Computed values

formula; symmetry; theory; remark; formation energy [eV/atom]
Ag3NbSe3Te; R3m; r²SCAN; -; -0.46
Y3Co2Sn3; C2/m; MACE-MPA-0 (machine-learned potential); -; -0.52
BaCu2O3; Cmmm; HSE06; doubtful: it includes the strain energy of another functional's geometry; -1.25
Ni4VSi3; Cmm2; MACE-MPA-0 (machine-learned potential); -; -0.37